Simulation summary

| crystal | symmetry | case | theory | remark | result |
|---|---|---|---|---|---|
| Mg₂ZrPt₃ | P4/mmm, #123 | - | DFT (PBEsol) | - | electron-phonon resistivity at 300 K 15 μΩ-cm |
| Rb₂ZrCl₂Br₄ | C2/m, #12 | ε_[010] = -2%, uniaxial | DFT (PBEsol) | - | ΔE vs. the undeformed cell 1.033 meV/atom; uniaxial stress σ (positive in tension) -0.543 GPa |
| SrLaAuIn | F-43m | - | r2SCAN meta-GGA | - | mean atomic volume 30 Å³/atom |
| Au₂AgCoIn₂ | C2, #5 | - | DFT (PBEsol) | not the ground state | net spin moment 0.1 μ_B/atom |